When the (110) surface of MnAu2Zn in Fm-3m (4.4 Å film) is calculated with HSE06 (remark: doubtful), the spin polarization P close to the Fermi level is -11.17 %.